PdAg (#141) | LAK | mean density of states in a window of roughly ±0.2 eV centred on EF: 0.285 states/eV per atom
Al2PtRh (#65) | r2SCAN | mean density of states in a window of roughly ±0.2 eV centred on EF: 0.289 states/eV per atom | mean Fermi speed: 7.973 10⁵ m/s | Drude plasma energy ħω_p averaged over directions: 6.555 eV | orientation-averaged ρλ product: 11.13 10⁻¹⁶ Ω m²
BiPtBaO6 (#149), uniaxial strain ε = +0.5% along [11-20] | PBEsol | mean density of states in a window of roughly ±0.2 eV centred on EF: 0.828 states/eV per atom | strain energy: 0.103 meV/atom | uniaxial stress (+ tensile, − compressive): 0.435 GPa
TiTa2B6 (#191) | WC | mean density of states in a window of roughly ±0.2 eV centred on EF: 0.249 states/eV per atom
Sc3O (#193) | PBEsol (remark: doubtful: the average over energy may be far from the value at the Fermi level itself, and can even change the other way) | mean density of states in a window of roughly ±0.2 eV centred on EF: 1.014 states/eV per atom
Al2Ti6C (#189) | GAM | mean density of states in a window of roughly ±0.2 eV centred on EF: 0.633 states/eV per atom
B2 rhodium aluminide (#221), +1% (111) biaxial strain | AM05+SOC | mean density of states in a window of roughly ±0.2 eV centred on EF: 0.309 states/eV per atom | mean Fermi speed: 5.228 10⁵ m/s
ZrV2B6 (P6/mmm), on the lattice of NbV2B6 | MS2 | mean density of states in a window of roughly ±0.2 eV centred on EF: 0.345 states/eV per atom
GaIr2Zr (#139), using the TiIr2Ga cell parameters | HSE06 | mean density of states in a window of roughly ±0.2 eV centred on EF: 0.168 states/eV per atom | mean Fermi speed: 10.61 10⁵ m/s
Sc2PdAg (Fm-3m) | PBEsol+SOC | mean density of states in a window of roughly ±0.2 eV centred on EF: 0.806 states/eV per atom
AlNiRh2 (#123) | WC | mean density of states in a window of roughly ±0.2 eV centred on EF: 0.962 states/eV per atom | mean Fermi speed: 2.725 10⁵ m/s
TaRh2Ga (I4/mmm), on the lattice of HfRh2Ga | mBEEF | mean density of states in a window of roughly ±0.2 eV centred on EF: 0.596 states/eV per atom | mean Fermi speed: 2.940 10⁵ m/s
GaNi2Si (#194), using the Ni2GaAl cell parameters | PBEsol | mean density of states in a window of roughly ±0.2 eV centred on EF: 0.311 states/eV per atom
FeCaSrBaO5 (#44), at 4 gigapascals | MVS | mean density of states in a window of roughly ±0.2 eV centred on EF: 0.284 states/eV per atom | spin polarization near EF: 99.85 % | largest single-site spin moment (m_max): 3.447 μB
AlNbTi (#44) | HISS | mean density of states in a window of roughly ±0.2 eV centred on EF: 0.612 states/eV per atom | mean Fermi speed: 4.015 10⁵ m/s
Ru2SrGeAs (#107), +1% (001) biaxial strain | PBEsol | mean density of states in a window of roughly ±0.2 eV centred on EF: 0.488 states/eV per atom | strain energy: 2.682 meV/atom | direction-averaged in-plane stress σip (positive for tension): 2.304 GPa